Calculated properties

HfO2 (Pca21), Ta on Hf's site, charge -1, spin 1, about C1 symmetry, nucleus: Hf with 7 O at 2.05 to 2.23 Å, 3.42 Å from the atom with the most spin, mean of 2 alike | PBEsol on HSE06 geometries (remark: the electron may be partly the host's own) | spin density integrated over the atom's Voronoi cell: 0.022 electrons
HfZrO4 (Pc), Si on Hf's site next to Ta on Hf's site, polar orthorhombic phase, Hf and Zr in alternate (001) planes, charge 0, spin 1/2, about C1 symmetry, nucleus: Hf with 7 O at 2.03 to 2.29 Å, 3.74 Å from the atom with the most spin | PBEsol on HSE06 geometries (remark: this charge is never the stable one) | spin density integrated over the atom's Voronoi cell: 0.010 electrons
diamond cubic Si (Fd-3m), Pt on Si's site next to interstitial Li, charge -1, spin 1, about Cs symmetry, nucleus: Si with 1 Pt at 2.35 Å, 3 Si at 2.35 to 2.40 Å and 1 Li at 2.69 Å, 2.35 Å from the atom with the most spin, mean of 2 alike | HSE06 (remark: the ground state is unsure; sensitive to the k-mesh) | spin density integrated over the atom's Voronoi cell: 0.203 electrons | s-orbital spin population in the atom's PAW sphere: 0.018 electrons | site-projected net spin of p character (PAW sphere): 0.060 electrons | integrated d spin density inside the atomic PAW sphere: 0.005 electrons
4H-silicon carbide, Ta_Si, 4H polytype, charge -1, spin 1, on the quasi-cubic site of Si, about C3v symmetry, nucleus: C with 3 Si at 1.83 to 1.84 Å and 1 Ta at 2.07 Å, 2.07 Å from the atom with the most spin, mean of 3 alike | PBEsol on HSE06 geometries | spin density integrated over the atom's Voronoi cell: 0.064 electrons
hexagonal La2O3 (P-3m1), N on O's site next to interstitial H, charge +1, spin 1/2, on the O site with 6 La at a mean 2.73 Å, about C1 symmetry, nucleus: La with 6 O at 2.27 to 2.69 Å, 1 H at 2.52 Å and 1 N at 2.92 Å, 2.92 Å from the atom with the most spin | DD-PBE0 on HSE06 geometries (remark: this charge is never the stable one) | spin density integrated over the atom's Voronoi cell: 0.010 electrons
zinc blende gallium phosphide (F-43m), Vac_Ga-Si_Ga complex, charge -1, spin 1/2, about C1 symmetry, nucleus: P with 3 Ga at 2.32 to 2.34 Å, 3.6 Å from the atom with the most spin | DD-PBE0 on HSE06 geometries | spin density integrated over the atom's Voronoi cell: 0.083 electrons
monoclinic zirconia (P2_1/c), F_O-F_O complex, charge +1, spin 1/2, on the O site with 3 Zr at a mean 2.09 Å and the O site with 3 Zr at a mean 2.09 Å, about C1 symmetry, nucleus: Zr with 5 O at 2.11 to 2.20 Å and 2 F at 2.21 Å, with the most spin | DD-PBE0 on HSE06 geometries | spin density integrated over the atom's Voronoi cell: 0.420 electrons
tetragonal hafnium silicate (I4_1/amd), Vac_O-F_O complex, charge -2, spin 1/2, about Cs symmetry, nucleus: F with 2 Hf at 2.06 to 2.23 Å, part of the defect, 4.36 Å from the atom with the most spin | r2SCAN on HSE06 geometries | spin density integrated over the atom's Voronoi cell: -0.001 electrons
alpha-quartz silica, O_i-Zr_Si complex, charge +1, spin 1/2, about C1 symmetry, nucleus: Si with 4 O at 1.60 to 1.63 Å, 4.16 Å from the atom with the most spin | r2SCAN on HSE06 geometries | spin density integrated over the atom's Voronoi cell: 0.000 electrons
diamond-cubic Ge (Fd-3m), vacancy of Ge next to interstitial H, at the measured lattice, charge -2, spin 1/2, about Cs symmetry, nucleus: Ge with 4 Ge at 2.46 to 2.52 Å, 4.47 Å from the atom with the most spin, mean of 2 alike | HSE06 (remark: probably depends on the cell's size; sensitive to the k-mesh) | spin density integrated over the atom's Voronoi cell: 0.013 electrons | s-orbital spin population in the atom's PAW sphere: 0.002 electrons | site-projected net spin of p character (PAW sphere): 0.007 electrons
zinc-blende SiGe (F-43m), B on Ge's site next to interstitial F, an ordered alloy, charge -1, spin 1/2, about Cs symmetry, nucleus: Si with 4 Ge at 2.38 to 2.40 Å, 5.54 Å from the atom with the most spin, mean of 2 alike | r2SCAN on HSE06 geometries (remark: this charge is never the stable one; probably depends on the cell's size) | spin density integrated over the atom's Voronoi cell: 0.022 electrons
rutile tin dioxide, Co_Sn, charge 0, spin 1/2, about D2h symmetry, nucleus: Sn with 6 O at 2.06 to 2.07 Å, 5.74 Å from the atom with the most spin, mean of 8 alike | r2SCAN on HSE06 geometries | spin density integrated over the atom's Voronoi cell: 0.000 electrons
cubic indium phosphide (F-43m), Na_In, charge -1, spin 1/2, about C3v symmetry, nucleus: In with 4 P at 2.55 to 2.57 Å, 2.56 Å from the atom with the most spin, mean of 3 alike | HSE06 | spin density integrated over the atom's Voronoi cell: -0.005 electrons | s-orbital spin population in the atom's PAW sphere: -0.005 electrons | site-projected net spin of p character (PAW sphere): -0.012 electrons | integrated d spin density inside the atomic PAW sphere: 0.009 electrons
cubic magnesium oxide (Fm-3m), Vac_O-Ti_Mg complex, charge -1, spin 3/2, about C4v symmetry, nucleus: Ti with 5 O at 2.23 to 2.36 Å, part of the defect and with the most spin | r2SCAN on HSE06 geometries | spin density integrated over the atom's Voronoi cell: 2.168 electrons
monoclinic gallium oxide, Mg_Ga-Hf_Ga complex, charge +1, spin 1/2, on the Ga site with 6 O at a mean 2.00 Å and the Ga site with 6 O at a mean 2.00 Å, about C1 symmetry, nucleus: Mg with 6 O at 1.98 to 2.12 Å, part of the defect, 2.12 Å from the atom with the most spin | HSE06 | spin density integrated over the atom's Voronoi cell: -0.004 electrons | s-orbital spin population in the atom's PAW sphere: -0.001 electrons | site-projected net spin of p character (PAW sphere): -0.001 electrons
cubic diamond (carbon), Si_C-Mg_C complex, charge -1, spin 1/2, about Cs symmetry, nucleus: Si with 4 C at 1.83 to 1.94 Å and 1 Mg at 2.22 Å, part of the defect, 1.94 Å from the atom with the most spin | r2SCAN on HSE06 geometries | spin density integrated over the atom's Voronoi cell: 0.015 electrons
ZB gallium arsenide, Vac_As-Si_As complex, charge +1, spin 1/2, about Cs symmetry, nucleus: Ga with 1 Si at 2.35 Å and 2 As at 2.42 Å, 4.32 Å from the atom with the most spin | DD-PBE0 on HSE06 geometries (remark: this charge is never the stable one) | spin density integrated over the atom's Voronoi cell: 0.081 electrons
alpha-gallium nitride, Si_Ga-Cd_Ga complex, charge +1, spin 1/2, about C1 symmetry, nucleus: Cd with 4 N at 2.13 to 2.27 Å, part of the defect, 2.27 Å from the atom with the most spin | PBEsol on HSE06 geometries | spin density integrated over the atom's Voronoi cell: 0.036 electrons
cubic Y2O3 (Ia-3), Cu on Y's site, charge 0, spin 1, on the Y site with 6 O at a mean 2.28 Å, about S6 symmetry, nucleus: Y with 6 O at 2.24 to 2.33 Å, 3.97 Å from the atom with the most spin, mean of 6 alike | HSE06 | spin density integrated over the atom's Voronoi cell: 0.003 electrons | site-projected net spin of p character (PAW sphere): 0.003 electrons | integrated d spin density inside the atomic PAW sphere: 0.001 electrons | f component of the site's PAW-sphere spin magnetisation: 0.001 electrons
cubic boron nitride, Si_B-Mg_B complex, charge +1, spin 1/2, about Cs symmetry, nucleus: Si with 4 N at 1.65 to 1.69 Å, part of the defect, 4.29 Å from the atom with the most spin | PBEsol on HSE06 geometries | spin density integrated over the atom's Voronoi cell: 0.001 electrons
wurtzite AlN (P63mc), Ge on Al's site next to Hf on Al's site, charge -1, spin 1/2, about Cs symmetry, nucleus: Al with 4 N at 1.86 to 1.90 Å, 3.33 Å from the atom with the most spin, mean of 2 alike | HSE06 | spin density integrated over the atom's Voronoi cell: 0.007 electrons | s-orbital spin population in the atom's PAW sphere: 0.003 electrons | site-projected net spin of p character (PAW sphere): 0.003 electrons | integrated d spin density inside the atomic PAW sphere: 0.001 electrons
theta-alumina, H_i-F_O complex, charge +1, spin 1/2, on the O site with 3 Al at a mean 1.83 Å, about C1 symmetry, nucleus: F with 3 Al at 1.86 to 2.13 Å, part of the defect, 2.19 Å from the atom with the most spin | r2SCAN on HSE06 geometries (remark: this charge is never the stable one) | spin density integrated over the atom's Voronoi cell: 0.029 electrons